Within AK13, AgLiCdSiS4 [I-4] is found to have a harmonic mean of the directional hole effective masses of 1.584 m₀.

Cs3Ag2Cl2Br3 [I4/mmm] was studied in PBEsol, where its harmonic mean of the directional hole effective masses equals 1.335 m₀, its stiffness matrix element C11 equals 23.34 GPa, its stiffness matrix element C12 equals 24.89 GPa, its stiffness matrix element C13 equals 9.83 GPa, its stiffness matrix element C33 equals 30.46 GPa and its stiffness matrix element C44 equals 2.74 GPa.

Hf3ZrO8 [P1] was studied in vdW-DF, where its harmonic mean of the directional hole effective masses equals 2.485 m₀.

K2CaCl4 (potassium calcium chloride) [C2/m] was studied in HSE06 (remark: doubtful), where its harmonic mean of the directional hole effective masses equals 1.975 m₀.

Within r2SCAN, ordered Zn0.25Cd0.75O2 [R-3] is found to have a harmonic mean of the directional hole effective masses of 1.146 m₀, a highest Gamma-point phonon wavenumber of the calculated cell of 901.8 1/cm and a mixing energy relative to ZnO2 and CdO2 in the Pa-3 structure of 19.28 meV atom⁻¹.

Ti3GeN4O2 [P1] was studied in HSE06 (remark: doubtful), where its harmonic mean of the directional hole effective masses equals 1.825 m₀.

Sr4SSe3 [P4/mmm] was studied in TM, where its harmonic mean of the directional hole effective masses equals 0.476 m₀.

CsRbH2S2 [Pm] was studied in HSE06 (remark: doubtful), where its harmonic mean of the directional hole effective masses equals 1.187 m₀.

Hg3PbSe4 (mercury lead selenide) [P-43m] was studied in HSE06, where its harmonic mean of the directional hole effective masses equals 1.333 m₀ and its mixing energy relative to HgSe and PbSe in the F-43m structure equals 28.83 meV atom⁻¹.

AgCuMgSiSe4 [I-4] was studied in SCAN+rVV10, where its harmonic mean of the directional hole effective masses equals 0.398 m₀.

Within MGGAC, NaLaAuP (sodium lanthanum gold phosphide) [F-43m] is found to have a harmonic mean of the directional hole effective masses of 0.459 m₀.

Within r2SCAN, Cu2HgO4 (copper mercury oxide) [I4_1/amd] is found to have a harmonic mean of the directional hole effective masses of 1.455 m₀.